DFT results

HgReF6 (P-1, No. 2) / hybrid DFT (HSE06) / calculated bandgap 0.84 eV